InGaZnO4 in the amorphous phase, In atom (bonded to 6 O at 2.12 to 2.30 Å), pristine, quenched model 2 by HSE06 on r²SCAN geometries (remark: such values missed their lab check, which had only other elements; a learned potential made the glass) => ¹¹⁵In NQCC (C_Q) 120 MHz